r²SCAN predicts that Ca$_8$Ir$_2$Ga (No. 12) has a mean net atomic charge of Ca from Bader analysis of 1.16 e, a mean net atomic charge of Ir from Bader analysis of -3.34 e and a mean net atomic charge of Ga from Bader analysis of -2.60 e.